Within ωB97X-D3(BJ), the initial complex of AlCl3 with SiH2I2 on the gas-phase ligand-exchange pathway to AlCl2I + SiH2ClI (spin singlet) is found to have a ΔS(298 K, 1 bar) relative to separated reactants of -152.3 J/(mol K) and a Hirshfeld fragment charge (first reactant) of -0.28 e.
the reactant complex of the gas-phase abstraction Mo((CH3)3CN)2(N(CH3)2)2 + H → Mo(CH3C(CH2)(CH3)N)((CH3)3CN)(N(CH3)2)2 + H2 (S = 1/2) was studied in ωB97X-D3(BJ), where its ΔS(298 K, 1 bar) relative to separated reactants equals -109.9 J/(mol K), its r(Mo–H) for the extra bond linking the two reactants equals 1.74 angstrom, its MBO(Mo–H) for the additional bond between reactants 1 and 2 equals 0.84, its Hirshfeld fragment charge (first reactant) equals 0.13 e and its N_α − N_β on the first reactant fragment equals 0.95.
the Si(OCH3)3(CH2CH2CH3)···HOSiH2OSiH2OH reactant complex on the gas-phase pathway to Si(OCH3)2(CH2CH2CH3)(OSiH2OSiH2OH) + CH3OH (singlet; second reactant: a molecular model of a pair of neighbouring silanols; surface modeled: silica) was studied in ωB97X-D3(BJ), where its ΔS(298 K, 1 bar) relative to separated reactants equals -190.5 J/(mol K) and its Hirshfeld fragment charge (first reactant) equals 0.20 e.
Within ωB97X-D3(BJ), the Al(CH3)3···Si(OCH3)(OSiH3)3 reactant complex on the gas-phase pathway to Al(CH3O)(CH3)2 + Si(CH3)(OSiH3)3 (singlet; second reactant: a molecular model of a methoxy group; surface modeled: silica) is found to have a ΔS(298 K, 1 bar) relative to separated reactants of -211.9 J/(mol K) and a Hirshfeld fragment charge (first reactant) of -0.25 e.
the post-reaction complex of the ligand exchange Ga(CH3)3 + Al(C2H5)3 → Ga(C2H5)(CH3)2 + Al(C2H5)2(CH3) in the gas phase (spin singlet) was studied in ωB97X-D3(BJ), where its ΔS(298 K, 1 bar) relative to separated reactants equals -203.0 J/(mol K), its r(Ga–Al) for the extra bond linking the two reactants equals 2.54 angstrom, its MBO(Ga–Al) for the additional bond between reactants 1 and 2 equals 0.24, its r(C–Al) for the extra bond linking the two reactants equals 2.13 angstrom, its MBO(C–Al) for the additional bond between reactants 1 and 2 equals 0.63 and its Hirshfeld fragment charge (first reactant) equals 0.13 e.
an intermediate in the gas-phase formation of TaH(CH3O)4 and BH2OCH3 from Ta(CH3O)5 and BH3 via ligand exchange (singlet state, old and new bonds both present) was studied in ωB97X-D3(BJ), where its ΔS(298 K, 1 bar) relative to separated reactants equals -170.2 J/(mol K), its r(Ta–B) for the extra bond linking the two reactants equals 2.63 angstrom, its MBO(Ta–B) for the additional bond between reactants 1 and 2 equals 0.23 and its Hirshfeld fragment charge (first reactant) equals 0.24 e.
Within ωB97X-D3(BJ), an intermediate of the gas-phase ligand exchange Rh(Me-amd)(CO)2 + BH3 → RhH(CO)2 + BH2N(C(CH3)(NCH3))(CH3) (singlet, with both the old and the new bonds; Me-amd: N,N'-dimethylacetamidinate) is found to have a ΔS(298 K, 1 bar) relative to separated reactants of -181.2 J/(mol K), a r(Rh–B) for the extra bond linking the two reactants of 2.24 angstrom, a MBO(Rh–B) for the additional bond between reactants 1 and 2 of 0.22, a r(Rh–H) for the extra bond linking the two reactants of 1.88 angstrom, a MBO(Rh–H) for the additional bond between reactants 1 and 2 of 0.27 and a Hirshfeld fragment charge (first reactant) of 0.26 e.